Computed values

According to B3LYP-D4/C-PCM with no outer waters, [TiO(C2O4)(OH)2]²⁻ in aqueous solution (distorted square pyramidal, singlet, ligand bound by 2 carboxyl O; ligand, in any protonation state: oxalate) has a d_min(Ti–O_carboxyl) of 2.105 Å, a maximum Ti–O(carboxyl) bond distance of 2.123 Å, a length of the terminal Ti–oxo bond of 1.669 Å, a shortest Ti–O(hydroxo) bond distance of 1.900 Å and a largest Ti–O(hydroxido) bond distance of 1.918 Å.